Simulation summary

Within r2SCAN+rVV10, EuCuGa2 [No. 63] is found to have a volume per atom of 19 Å³/atom.
Sn on V's site in V2O5 [Pnma] was studied in r2SCAN+rVV10, against HSE06's band edges, where its donor ionization energy ΔED from the conduction band edge equals 1.94 eV, its acceptor transition level relative to the valence band maximum equals 2.53 eV and its distance of the deepest charge transition level from the closer band edge equals 1.62 eV.
Within r2SCAN, Ti11IrB24 [No. 166] is found to have a ΔHf of -1.0 eV/atom.
Interstitial Al (Al_i) in TiSn4O10 [No. 2] was studied in the study of a defect in HSE06 (with r2SCAN's lattice and size correction), where its HSE06 ionization energy of the deepest defect level, measured from the nearer band edge equals 0.72 eV.
tetragonal Sr2ZnMoO6 was studied in derived from HSE06, and from the study of doping limits (r2SCAN, against HSE06's band edges), where its energy span from the hole-doping limit to the electron-doping limit equals 2.07 eV.
Within r2SCAN+U, Ba2CeMnO5 [Cmc21] is found to have a G of 38 GPa and an E of 100 GPa.
Mg3WO6 [No. 146] was studied in r2SCAN, where its volumetric mass density equals 5.58 g/cm³ and its cohesion energy equals 5.78 eV/atom.
Within r2SCAN+U, Y24Cu7CrO48 [No. 2] (remark: the magnetic order is undecided) is found to have a maximum magnetic moment on an individual atom of 2.31 Bohr magnetons, a magnetization of 0.03 T and an E(lowest non-FM order) − E(FM) of 0.0 meV per magnetic atom.
The (10-10) surface of YFe3 [P63/mmc] was studied in r2SCAN, where its surface energy equals 1.6 J m⁻².
Within r2SCAN+D4, Hf2AsTe2 [No. 166] is found to have an interlayer slip barrier per unit area of 1.76 meV/Å² and an interlayer sliding barrier (at the harder gap if there are two) of 1.76 meV/Å².
Within r2SCAN+rVV10, ThCr2Ge2C [No. 123] is found to have a bulk modulus of 140 GPa.
Within r2SCAN, a neutral Hg vacancy in MgHgSe2 [I-42d] is found to have a ΔM_tot per vacancy of 0.00 Bohr magnetons.
Within r2SCAN, a neutral N vacancy defect (Vac_N) in YTi5N4 [No. 12] (N-rich) is found to have a formation enthalpy of 3.9 eV.
DySnSbO6 [No. 149] was studied in HSE06 (remark: 4f levels left out), where its theoretical direct band gap equals 5.02 eV and its theoretical band gap with SOC equals 4.88 eV.
HfNb2B4 [No. 71] was studied in r2SCAN, where its bulk modulus equals 269 GPa.
A dilute Zn solute in Ta2Nb3C4 [No. 12] was studied in r2SCAN, where its ΔH_sol(Zn) equals 2.42 eV, its solution energy of Zn referenced to its chemical potential at saturation equals 2.49 eV and its misfit volume of Zn equals 0.4 Å³.